Calculated properties

At the r2SCAN+rVV10 level, hexagonal Zr₂ZnAl₃ in P6₃/mmc shows an enthalpy of formation of -0.57 eV/atom.
At the DFT-r2SCAN level, a (100)-oriented surface of tetragonal CuGaGeTe₄ in I-4 shows an ionization energy of 4.71 eV.
At the DFT-r2SCAN level, cubic TbCu₄In in F-43m (remark: 4f moments left out) shows a magnetization M of 0.00 Bohr magnetons per atom.
According to DD-r2SCANH with spin-orbit coupling, monoclinic Mg₂In₂Te₅ in C2 has a difference between the lowest direct and fundamental band gaps (E_dir − Eg) in DD-r2SCANH of 0.00 eV.
At the DFT-r2SCAN level, a (10-11)-oriented surface of hexagonal ThAuSi in P-6m2 shows an E_surf of 1.25 J/m2.
According to Meep, on r2SCAN, Mg3Ni2O4(O2) in C2/m (gap: own, wavelength: 365, period: 100, width: 30, height: 150) has a WGP extinction ratio at 365 nm of 6.7 dB and a wire-grid transmittance T at λ = 365 nm of 77 %.
At the HSE06 with independent particles level, monoclinic ordered Sc₀.₂₅Ga₀.₇₅N in Cm shows an Abbe number from the HSE06 band structure of 23.5, a HSE06 high-frequency dielectric constant in the independent-particle approximation of 5.02 and a linear absorption coefficient at a wavelength of 248 nm from HSE06 hybrid-functional bands of 11.69 per μm.
According to DFT-r2SCAN, tetragonal potassium tetrabromoplatinate in P4/mmm has an enthalpy of formation of -1.30 eV/atom. When it is measured, the formation enthalpy is -920.5 kJ/mol (single crystal, 298 K).
At the DFT-r2SCAN level, rhombohedral aluminium carbide in R-3m (temperature: 300, grain: 1) shows a lattice thermal conductivity along the c axis at 300 K (BTE, r2SCAN) of 28.26 W m⁻¹ K⁻¹.
According to AMSET without the carriers' screening of phonons (r2SCAN's bands fitted to HSE06's, with spin-orbit coupling), rhombohedral ordered Hg₀.₂Cd₀.₈Se in R3m has a μh (AMSET, 600 K) of 10 cm2/V·s, a maximum p-type power factor at 600 K from AMSET of 4.5 μW/(cm K²), a Seebeck coefficient calculated with AMSET at 600 K and a hole concentration of 10¹⁹ cm⁻³ of 357 μV/K, a p-type zT_max at 600 K for an assumed κ_lat of 0.19, an AMSET hole mobility along the second-best axis at 600 K of 14 cm2/V·s and a Fröhlich scattering rate for holes in the pristine material at 600 K of 187.6 per ps.
At the DFT-r2SCAN level, monoclinic Mg₅ZnO₆ in C2/m (remark: without LO-TO splitting) shows a highest optical phonon frequency at Γ of 575 cm^-1.
According to DFT-r2SCAN, a (110)-oriented surface of tetragonal TaMo₄ in I4/m has an E_surf of 3.41 J/m2.
At the r2SCAN+rVV10 level, trigonal Sb₃Te₂S in P-3m1 shows a shear elastic modulus of 20 GPa and a Young's modulus of 49 GPa.
According to DFT-r2SCAN, tetragonal W₂SiB₂ in P4/mbm has a calculated energy gap of 0.00 eV.
At the evGW0 from r2SCAN level, AgPtO2 in P2/m shows a minimum direct band gap (evGW0) of 1.84 eV.
At the DFT-r2SCAN level, a (10-14)-oriented surface of rhombohedral La₂SeF₄ in R-3m shows an E_surf of 0.69 J/m2.
According to DFT-r2SCAN, tetragonal SrMn₂As₂ in I4/mmm has an atomic volume of 21.8 A^3/atom.
According to DFT-r2SCAN, CaPdF4 in I4/mcm has an ion-clamped dielectric constant of 2.78.
At the Eliashberg theory (on r2SCAN's linear response, with PBEsol's spin-orbit correction) level, cubic NaCaPt₄ in F-43m shows an electronic heat capacity coefficient calculated with r2SCAN, after any correction for spin-orbit interaction of 4.57 mJ/(mol K²), a Tc (anisotropic Eliashberg, r2SCAN, any SOC correction included) of 0.0 K, an electron-phonon coupling constant λ of 0.20, an isotropic Eliashberg Tc of 0.0 K, a λ × mean-squared phonon energy from r2SCAN (SOC correction included, if any) of 32 meV² and a logarithmic average phonon frequency ω_log in r2SCAN, including any spin-orbit correction of 11.6 meV.
At the r2SCAN+rVV10 level, the (110) surface of InSn3Te4 in P4/mmm shows an E_surf of 0.33 J/m2.
According to HSE06 with spin-orbit coupling where it matters, averaged at 300 K, orthorhombic ScInTe₃ in Cmc2₁ has a direction-averaged hole mass from HSE06 of 0.38 mₑ.
At the Meep, on r2SCAN with the gap of HSE06 level, monoclinic La₆Al₁₁TaO₂₈ in C2 shows a WGP extinction ratio at 193 nm of 3.4 dB and a wire-grid transmittance T at λ = 193 nm of 79 %.
At the r2SCAN+rVV10 level, tetragonal hafnium orthosilicate in I4₁/amd shows a K0 of 243 GPa.
At the TASK level, chalcopyrite BeSiAs₂ in I-42d shows a calculated difference between the minimum direct gap and the fundamental gap with the TASK functional of 0.03 eV.
At the DFT-r2SCAN level, tetragonal copper bismuthate in P4/ncc shows an enthalpy of formation of -1.16 eV/atom.
According to DFT-r2SCAN, a (11-1)-oriented surface of monoclinic LaYO₂(O₂) in Cm has an E_surf of 0.77 J/m2.
At the DFT-r2SCAN level, La5Sn4 in Cmce shows an enthalpy of formation of -0.93 eV/atom.
At the r2SCAN with independent particles and HSE06's gap, where absorption reaches 1 per μm level, tetragonal ordered Sc₀.₂₅Al₀.₇₅N in I-42m (remark: by direct transitions alone, 0.69 eV above the indirect gap) shows an E(α = 1 μm⁻¹) of 4.80 eV.
According to DFT-PBEsol, rhombohedral Hf₄N₃ in R-3m has a calculated energy gap of 0.00 eV.
According to ensemble Monte Carlo (on r2SCAN's valleys corrected by HSE06), LaAgZnAs2 in P3m1 (remark: with imaginary phonons left out, with the atoms held under strain) has an electron vd (100 kV/cm) of 0.41 10⁷ cm/s.
At the DFT-r2SCAN level, tetragonal Rh₂ZnH₂ in I4/mmm shows an atomic volume of 9.4 A^3/atom.
According to DFT-PBEsol, Mo5Ge3 in I4/mcm (wavelength: 250, thickness: 10) has a lowest principal plasma energy of 3.01 eV, a ratio of the second-largest to the largest principal plasma energy of 0.90, an optical reflectance for 250 nm light of 49 %, a −ε1/ε2 at 250 nm of 0.1177, a CIE 1976 lightness (L*) of 81 and a color coordinate a* of -3.